Computed values

BiAl2S4 (P4/nnc) was studied in r²SCAN+rVV10, where its net magnetization equals 0.00 μB per atom.
copper diselenide (Pa-3, #205) was studied in r2SCAN, where its net magnetization equals 0.00 μB per atom.
Within r²SCAN+rVV10, Ba3La3Cu6O14 (Fmm2) (remark: the magnetic order is undecided) is found to have a net magnetization of 0.00 μB per atom.
ZrSc₄N₄ (I4/m, #87) was studied in r²SCAN+rVV10, where its net magnetization equals 0.00 μB per atom.
PdMgSi (P6₃/mmc, #194) was studied in r2SCAN, where its net magnetization equals 0.00 μB per atom.
Within r2SCAN, FeRh2Cd (P4/mmm) is found to have a net magnetization of 1.15 μB per atom.
In2S3 (R-3m) was studied in r²SCAN+rVV10, where its net magnetization equals 0.00 μB per atom.
AlScN₂ (P6₃mc, #186) was studied in r²SCAN+rVV10, where its net magnetization equals 0.00 μB per atom.
AuCs₃ (C2/m, #12) was studied in r2SCAN, where its net magnetization equals 0.00 μB per atom.
Within r²SCAN+U+rVV10, Mn₅CaI₁₂ (C2/m, #12) (remark: the magnetic order is undecided) is found to have a net magnetization of 0.28 μB per atom.
HgLiAsO₄ (C2, #5) was studied in r2SCAN, where its net magnetization equals 0.00 μB per atom.
NbTlOBr₄ (C2, #5) was studied in r²SCAN+rVV10, where its net magnetization equals 0.00 μB per atom.
RhTm₃Ge₂ (Pnma, #62) was studied in r2SCAN (remark: 4f moments left out; the magnetic order is undecided), where its net magnetization equals 0.05 μB per atom.
Within HSE06, W₄Cu₂TmLaO₁₆ (P1, #1) (remark: 4f moments left out) is found to have a net magnetization of 0.00 μB per atom.
Within r²SCAN+D4, As₂SeS₂ (P2₁/c, #14) is found to have a net magnetization of 0.00 μB per atom.
PrSiI (P-3m1, #164) was studied in rev-vdW-DF2 (remark: 4f moments left out), where its net magnetization equals 0.00 μB per atom.